At the RPBE//r2SCAN+rVV10 level, the reaction Si3H8(g) → SiH(SiH3)2* + H* (dissociative adsorption) at the two atoms of one dimer (bare Ge and bare Ge) on clean Ge(001) 2×1 (in-plane supercell area 2.56 nm²) (remark: r2SCAN+rVV10 missed its lab check on barriers) shows an activation barrier (from the adsorbed state) of 0.27 eV, a transition-state energy (relative to the separated reactants) of 0.75 eV, a reverse barrier of 1.44 eV and an overall barrier (largest rise from any state to a later one) of 0.75 eV.
According to PBE0-D3(BJ) on r2SCAN+rVV10 geometries, the reaction La-O + NH3 → La-NH2 + H-O of one molecule with one La-O bond in LaAlO₃ with an amorphous structure (at one 2.37 Å bond picked for a low product, with the attacked La bonded to 6 O, and the leaving O to 4 La at angles of 96°, 115° and 138° to the bond) (remark: barely checked against measurements; a learned potential made the glass; other bonds change too; probably about 0.2 eV too low, to judge by coupled cluster on molecules; the search is unsure in glasses with a metal; the attacked bond doesn't fully break) has a transition-state energy (relative to the free gas and the empty glass) of 0.87 eV.
At the rev-vdW-DF2//r2SCAN+rVV10 level, Si₀.₅Ge₀.₅(100)-(2×1) with H-capped dimers (one H per dimer atom) and adsorbed MoO₂Cl₂ (intact molecule, surface coverage 0.82 nm^-2) (remark: not checked against measurements; one random arrangement of the alloy; at best metastable, as a reacted form is lower in r2SCAN+rVV10) shows an adsorption energy (negative if bound) of -0.39 eV.
According to r2SCAN+rVV10, the reaction [C2H2N3]H* + HfCp(NMe2)3 → [C2H2N3]Hf(C5H5)(NMe2)2* + HNMe2 (HfCp(NMe2)3 = (cyclopentadienyl)tris(dimethylamido)hafnium) at a full inhibitor layer of 1,2,4-triazole (bound by triazole → C2H3N3*; 3.8 per nm²), less one molecule per cell, on Ru(0001) (clean surface) (in-plane cell area 1.57 nm²) (remark: not checked against measurements; an unconfirmed saddle) has a transition-state energy (relative to the separated reactants) of -1.10 eV and an activation barrier (from the adsorbed state) of 0.24 eV.
At the ωB97X-D3(BJ) level, the transition state of the gas-phase ligand exchange MoO2I2 + SiH(CH3)3 → MoH(O)2I + SiI(CH3)3 (singlet path) shows a magnitude of the imaginary frequency of 154 cm-1, a Mo-Si distance (additional bond between the two reactants) of 3.31 Å, a Mo-Si Mayer bond order (additional bond between the two reactants) of 0.16 and a total Hirshfeld charge on the first reactant's atoms of -0.16 e.
According to r2SCAN ΔSCF on r2SCAN+rVV10 geometries, a Hf atom (in Cl2HHfO; bonded to O and 2 Cl, and to 3 O of the surface) of the adsorbed product of the step O-HfCl3* + H2O → O-HfCl2(OH)* + HCl (earlier: HfCl4 binds at O-H and loses Cl as HCl) on hydroxyl-covered monoclinic HfO₂(1̄11) with OH densities of 2.3 nm⁻² (terminal) and 2.3 nm⁻² (bridging) (0.76 nm⁻² coverage) (remark: its lab check passed, but had no case like this; the product may have lower forms; less sure for a transition metal in a compound) has a core-level Hf 4f7/2 binding-energy shift (relative to the substrate's own line) of 0.53 eV, an initial-state part of the Hf 4f7/2 shift (relative to the substrate's own line) of 0.31 eV and a final-state (screening) part of the Hf 4f7/2 shift (relative to the substrate's own line) of 0.22 eV.
At the HISS + transition-state theory with a kT/h prefactor level, a regular Hf-O bond near the interface of amorphous HfO2 on monolayer WSe2 (2.4 Å into the amorphous HfO2 from interface 1, total charge 0, reaction: Hf-O + H2O → Hf-OH + H-O) (remark: one path at one site in one model; not checked against measurements) shows a log10 of the zero-point-corrected forward rate per second (at 125 °C) of 0.2 and a log10 of the zero-point-corrected forward rate per second (at 400 °C) of 5.6.
According to RPBE//rev-vdW-DF2, the surface reaction MoOF₂_ads → MoF₂_ads + O_ads on single-crystal Mo(110) (remark: the saddle has no imaginary mode on a rigid slab; the barrier may be too low, as DFT didn't follow the whole path) has an activation barrier from the adsorbed reactant of 0.23 eV.
At the PBE0-D3(BJ)//ωB97X-D3(BJ) level, the gas-phase ion-pair formation e⁻ + Sn(OH)(dmap) → Sn(OH)⁻ + dmap⁺ (rearranged) + e⁻ (dmap: 1-dimethylamino-2-propoxo) (remark: not checked against measurements) shows a thermochemical threshold energy at 0 K of 8.01 eV.
At the transition-state theory on ωB97M(2)//PBE0-D3(BJ) with Lindemann falloff level, the gas-phase reaction Al(CH3CH(CH3)O)I2 → Al(CH3)I2 + CH3CHO (remark: the same calculation in ωB97M-V missed its lab check on main-group rates; the saddle lies below the separated products) shows a log10 of the rate constant in s⁻¹ (300 °C, in 100 Pa of N2) of -0.9.
At the PW6B95-D3(BJ)//ωB97X-D3(BJ) level, the gas-phase reaction between TaBr₅ and SiF₂ yielding the insertion product Ta(SiBrF₂)Br₄ (remark: the same calculation in ωB97M-V missed its lab check on transition metals' reaction enthalpies) shows a reaction enthalpy at 298 K of -116.5 kJ/mol.
According to transition-state theory on optB88-vdW//r2SCAN+rVV10, the reaction HfCp(NMe2)3 → C11H22HfN3* + H* (by C-H scission; HfCp(NMe2)3 = (cyclopentadienyl)tris(dimethylamido)hafnium) at a full inhibitor layer of butylamine (bound by BuNH2 → C4H10N* + ½ H2; 6.1 per nm²), less one molecule per cell, on Cu(111) (clean surface) (A = 1.48 nm², P = 10 Pa) (remark: not checked against measurements; a higher saddle may lie on the way; a product has no bond to the surface, and might desorb; a surface atom is drawn up, over an unknown barrier; an unconfirmed saddle; with estimated vibrations) has a log10 of the reverse rate constant in s⁻¹ (250 °C) of 9.6.
At the ωB97M-V/C-PCM//B3LYP-D4 level, Si-N bond scission by aqueous HF in Si(NHSiH₃)₂F-NHSiH₃ (a model cluster for Si3N4) (with 3 extra explicit water molecules and 1 M etchant, via an associative route) (remark: this method missed its lab check; ωB97M-V's Si-N barriers are far below those from measured etch rates) shows a Gibbs energy barrier at 25 °C (largest rise from the reactants or any minimum reached first) of 56.0 kJ/mol and a log10 of the Eyring rate per bond in s⁻¹ (25 °C, 1 mol/L of etchant) of 3.0.
At the optB88-vdW//rev-vdW-DF2 level, PH₃* → PH₂* + H* on the Si-terminated tetragonal MoSi₂(112) surface (remark: not checked against measurements) shows a reaction energy (each species adsorbed separately) of -0.88 eV.
According to rev-vdW-DF2, freestanding 1T-SnS₂ monolayer with one Ag adatom (remark: depends on the cell's size; a carrier spreads over the cell; not checked against measurements) has a formation energy when neutral (from fcc Ag) of 1.03 eV.
According to ωB97X-D3(BJ), gaseous TiMeCl⁻ (doublet, anion of: chloro(methyl)titanium) (remark: a ground state's spin is unsure) has a Ti-C distance of 2.157 Å, a Ti-Cl distance of 2.331 Å and a C-Ti-Cl angle of 153 degrees.